Calculated properties

| formula | space group | system | theory | remark | result | observed |
|---|---|---|---|---|---|---|
| MnCo2Al2Ga2 | P4/mmm | 2 + 2 superlattice | GGA-PBEsol | - | volume 12.9 Å³ per atom | - |
| MgAgAs-type PdYbSb | - | - | r²SCAN | doubtful | density of states N(E) averaged over approximately EF ± 0.4 eV 5.468 states/eV per atom; E_VRH 92.40 GPa; C44 34.33 GPa; speed of sound (shear waves, polycrystal) 1.936 km s⁻¹; ΘD (elastic) 224.6 K | - |
| Zr4Co3Ga | P4/mmm | - | r²SCAN | doubtful: it includes the strain energy of another functional's geometry | formation enthalpy -0.35 eV/atom | - |
| Ag₂SiSSe₂ | Cmc2₁, #36 | - | r²SCAN | - | volume 23.3 Å³ per atom | - |
| Co₂PtGa₃ intermetallic | P4/mmm, #123 | - | GGA-PBEsol | - | volume 12.5 Å³ per atom | - |
| MgCoNiIn intermetallic | F-43m, #216 | - | r²SCAN | - | net magnetization 0.33 μ_B/atom | - |
| beta-CuCNS | R3m | - | HSE | - | cell parameter a 3.891 angstrom; c 16.42 angstrom; density 2.814 g/cm3; average nearest-neighbor distance 1.476 angstrom; average distance between each S atom and its closest neighbour 1.664 angstrom | a = 3.856, c = 16.453 Å (β, 3R, single crystal, X-ray diffraction); CuCNS (phase not stated): density = 2.846 g/cm³ |
| ordered CrCoSi₀.₅Ge₀.₅ | P-3m1, #164 | 2/2 superlattice | LAK | - | density of states N(E) averaged over approximately EF ± 0.4 eV 0.535 states/eV per atom; electron spin polarization in an energy window around EF 9.51 %; maximum local spin moment 2.756 μB | - |
| V₂Ni₃Pd₃ intermetallic | Pmmm, #47 | 1/1 superlattice | PET-OMat-S (machine-learned potential) | - | bulk modulus K 191 GPa | - |
| TiGeO₄ | P2₁, #4 | 4/4 superlattice | HSE | - | calculated energy band gap 5.55 eV | - |
| Rh₂HfAsP | P-3m1, #164 | 2/2 superlattice | r²SCAN | - | density of states N(E) averaged over approximately EF ± 0.4 eV 0.478 states/eV per atom | - |
| cubic perovskite YAlO3 | Pm-3m | - | GW (G0W0@HSE06) | - | calculated energy band gap 5.10 eV | - |
| Sr2Rh | Fm-3m | - | r²SCAN | - | density of states N(E) averaged over approximately EF ± 0.4 eV 0.706 states/eV per atom | - |
| Pt₆PdCoSi₂Ge₂ | Pm, #6 | 1/1 superlattice | PET-OMat-S (machine-learned potential) | - | volume 15.0 Å³ per atom | - |
| NbPtGe | Pnma | - | PET-OMat-S (machine-learned potential) | - | volume 16.3 Å³ per atom | - |
| Cd4MgHgSe4Te2 | Pmm2 | 1 + 1 superlattice | GGA-PBEsol | - | volume 29.9 Å³ per atom | - |